Compound; Symmetry; Method; Remark; Lowest plasmon energy (best-conducting or mean polarization) [eV]
AgTaNbS4; P3m1; r²SCAN+rVV10, for the best-conducting or the mean polarisation; -; 0.87
Sc₄AsS₃; I4/mmm; r²SCAN, for the best-conducting or the mean polarisation; above a zero of ε1 at 2.08 eV that is too damped to count; 18.97